Simulation summary

Crystal, Space group, Functional, Work function φ [eV]
(221) Tc3Ru surface, Pm-3m, r²SCAN, 4.49